Calculated properties

[DFT (r2SCAN)] Cu (copper) [Fm-3m], substitutional Ag-F pair (both on Cu sites), supercell, N_sites = 108 (remark: this method missed its lab check on indium's pairs in Cu and Ag): Eb of the most stable configuration found (Eb > 0 for attraction) = 0.191 eV
[LAK ΔSCF on r²SCAN geometries] amorphous 4:2:3 indium-gallium-zinc oxide, O atom (neighbours In at 2.16 Å (which has 5 O), In at 2.27 Å (5 O), In at 2.29 Å (6 O), In at 2.38 Å (6 O); 2.02 Å from the defect) at an O vacancy (charge +2; the missing O was bonded to 3 In and 1 Ga; nearest metals In at 2.0 Å, In at 2.4 Å, In at 2.7 Å, Ga at 2.9 Å and In at 3.2 Å) (remark: not checked against measurements; a learned potential made the glass; without the cell's charged background, about 0.2 eV higher per unit of positive charge): O 1s BE shift vs. mean O BE of the defect-free film = 0.08 eV
[scalar-relativistic r²SCAN] isolated neutral Sn–Xe diatomic system, lowest-energy electronic solution found, classical scattering integral over the repulsive part of the pair potential, Sn impact on Xe at rest, energy as E_lab (remark: not checked against measurements): cross-section for nuclear stopping at an energy of 190 eV = 575 eV Å², cross-section for nuclear stopping at an energy of 571 eV = 1080 eV Å², cross-section for nuclear stopping at an energy of 1904 eV = 2030 eV Å², cross-section for nuclear stopping at an energy of 5712 eV = 3230 eV Å²
[optB88-vdW//rev-vdW-DF2] surface reaction HI(ads) → H(ads) + I(ads) on Hf/N-terminated HfN(100) (remark: the same calculation in rev-vdW-DF2 missed its lab check; probably too high; no saddle, as the path falls straight to the products; a reactant or product has no intact minimum): barrier along the proposed path, relative to the gas-phase reactant = -0.68 eV
[RPBE//rev-vdW-DF2] an adlayer of SiH on W(110), 1.14 nm² cell: average formation energy per adsorbate at a coverage of 14.1 nm⁻², relative to gas-phase SiH4 and H2 = -0.69 eV
[r²SCAN+rVV10] 3-cation-layer α-Ga2O3(01-12) slab (corundum, R-3c) in vacuum, indexing cell: 5.0 × 5.0 × 13.4 Å, adsorbates: none (remark: not checked against measurements; the k-mesh can miss a band edge): electron affinity from the bulk band edge for the surface with the higher vacuum level = 5.07 eV, electron affinity E_vac − EC (bulk EC, lower of the two faces' vacuum levels) = 3.68 eV
[r²SCAN on HSE06 geometries] tetragonal STO [I4/mcm], Cu_Ti, charge -1, spin 1, about C1 symmetry, nucleus: Ti with 6 O at 1.87 to 2.04 Å, 3.85 Å from the atom with the most spin, mean of 3 alike (remark: hardly checked against measurements for such a metal; some of the distortion may be the host's own; in a test radical the isotropic part was over 25% off the all-electron value): ⁴⁷Ti isotropic hyperfine coupling constant = -5.99 MHz, A_dip(⁴⁷Ti) (A∥ = A_iso + 2A_dip) = -0.79 MHz
[DFT (r2SCAN)] non-crystalline In-Zn oxide of metal composition In:Zn = 1:1, O vacancy (charge +1; the missing O was bonded to 3 In; nearest metals In at 1.9 Å, In at 2.1 Å, In at 2.7 Å, Zn at 3.0 Å and Zn at 3.3 Å) (remark: not checked against measurements; a learned potential made the glass; this form is never the stable one in HSE06): root-mean-square width of the entire electron spin resonance spectrum arising from indium, gallium and hydrogen hyperfine interactions = 235.1 mT, rms EPR linewidth ΔB_rms (whole pattern, In, Ga and H hyperfine structure, top-contributing nucleus left out) = 124.7 mT, spin participation ratio (as a fraction of a cell of about 160 atoms) = 0.067